Computed values

According to HISS, a-InGaZnO4 with interstitial H (realization no. 3 of the 168-atom cell, electron chemical potential at the CBM, atomic reference ½H2) (remark: a learned potential made the glass; not checked against measurements; includes a lasting rearrangement of the glass) has a formation energy of a hydroxyl with two nearby trapped electrons at the most stable site in charge state -1 of -0.68 eV.